With optB88-vdW, we obtain for inverse Heusler Fe2CoAl (1 1 0) (6.0 Å film) a magnetic moment per atom of 1.42 μB per atom.
With DFT (PBEsol), we obtain for cubic strontium titanium tin oxide Sr2TiSnO6 (space group #225) a formation energy from the elements of -2.80 eV atom⁻¹.
With r2SCAN+rVV10, we obtain for a 2D sheet of monoclinic lithium fluorosulfate (LiSO3F) (space group #12) (1 layer) an EA of 1.37 eV.
With MACE-MPA-0 (machine-learned potential), we obtain for hexagonal calcium platinum arsenide CaPtAs (11-20) (space group #187) (4.2 Å film) an E_surf of 0.76 J/m².
Calculations on a (110) film of WIr (about 8 Å thick ({100} on the underlying cubic axes), with Co for the outermost Ir) with DFT (PBEsol) yield a magnetic moment per atom of 0.06 μB per atom.
With DFT (LDA), we obtain for Cd_Al in trigonal Ga5AlP2Sb4 (space group #156) (1 in 4) (remark: doubtful: it includes the strain energy of another functional's geometry) a substitution energy E_sub of 0.84 eV.
Calculations on a neutral Ti vacancy (next to 4 Co, 4 Ru, 1 Ta and 5 Ti) in Ti3Ta2Ru4Co (space group P4mm) (40-atom cell) with r2SCAN+SOC yield a DOS within ~0.4 eV of E_F of 0.710 states/eV per atom.
Calculations on v_Sb (q = 0) (next to 4 In) in orthorhombic In2Al3As3Sb2 (space group #44) (50-atom cell, from the pure elements) with AM05 (remark: doubtful: it includes the strain energy of another functional's geometry) yield a formation energy E_f of 0.93 eV.
Calculations on Ga substituting for Al in MgAl2Se4 (space group P-42m) (1 in 8) with hybrid DFT (HSE06) yield a theoretical largest eigenvalue gap in the neighborhood of the Fermi level of 2.883 eV and a theoretical gap between the highest occupied and lowest unoccupied levels of 2.883 eV.
With hybrid DFT (HSE06), we obtain for v_S (q = 0) (site 5 of 5) in monoclinic Sn2Pt2S7Te (space group #8) (24-atom cell) a mean outward displacement of first-shell atoms from the defect site of 0.057 Å and a largest displacement magnitude among host-lattice atoms of 0.191 Å.
With hybrid DFT (HSE06), we obtain for Bi substituting for Te (site 2 of 3) in HgZn5Se3Te3 (space group Cm) (1 in 9) a theoretical largest eigenvalue gap in the neighborhood of the Fermi level of 0.699 eV and a theoretical gap between the highest occupied and lowest unoccupied levels of 0.000 eV.
Calculations on cubic potassium sodium iridium hydride K2NaIrH6 (1 1 0) (space group #225) (11.3 Å film) with hybrid DFT (HSE06) yield a theoretical E_g of 3.25 eV.
With r2SCAN+SOC, we obtain for orthorhombic palladium telluride PdTe4 (space group #53) a DOS within ~0.4 eV of E_F of 0.474 states/eV per atom.
With DFT (PBEsol), we obtain for P_i (q = 0) in hexagonal titanium phosphide Ti5P3 (space group #193) (32-atom cell, P-rich) a formation energy E_f of -1.69 eV.
With hybrid DFT (HSE06), we obtain for tetragonal barium strontium sulfide BaSr3S4 (1 1 0) (space group #123) (15.2 Å film) a mean nearest-neighbour distance of 3.002 Å, a film thickness (nucleus to nucleus) of 12.61 Å and a min. internuclear distance of 2.944 Å.
Calculations on a (11-20) slab of rhombohedral Ca2LaZn2Ga2 intermetallic (space group #166) (11.1 Å film) with hybrid DFT (HSE06) (remark: doubtful: it includes the strain energy of another functional's geometry) yield an E_surf of 1.04 J/m².
Calculations on a (1 1 0) slab of tetragonal FeRhAl2 intermetallic (space group #123) (6.2 Å film) with DFT (PBEsol) yield a DOS within ~0.2 eV of E_F of 0.779 states/eV per atom, a spin polarisation in the vicinity of the Fermi level of -58.21 % and a maximum local spin moment of 1.865 μ_B.
Calculations on Hf_Ta in triclinic TaW5Mo3 intermetallic (space group #2) (1 in 4) with DFT (r2SCAN) yield a substitution energy E_sub of 0.37 eV.
With DFT (PBEsol), we obtain for orthorhombic BaS2O (space group #41) a theoretical E_g of 0.89 eV.
With DFT (r2SCAN), we obtain for a neutral Ga-on-Li antisite (site 1 of 2) in Li2InGaSe4 (space group I-4) (40-atom cell) a mean outward displacement of first-shell atoms from the defect site of 0.275 Å and a largest displacement magnitude among host-lattice atoms of 0.287 Å.
Calculations on Sn_Al (next to 11 Al and 1 Ni) in tetragonal NiAl8 intermetallic (space group #139) (1 in 24) with DFT (PBEsol) (remark: doubtful) yield a substitution energy E_sub of 0.72 eV.
Calculations on a film with its surfaces parallel to the (100) planes of HfPt2Cu intermetallic (about 8 Å thick ({110} on the underlying tetragonal axes), with Li for the outermost Cu) with MS-B86bl yield a DOS within ~0.2 eV of E_F of 0.736 states/eV per atom.
With PET-MAD-S 1.6 (machine-learned potential), we obtain for a (1 1 0) slab of tetragonal BaAu2InSn intermetallic (space group #129) (4.9 Å film) an E_surf of 0.61 J/m².
With hybrid DFT (HSE06), we obtain for tetragonal MnFePtNi3 intermetallic (space group #99) a theoretical E_g of 0.00 eV.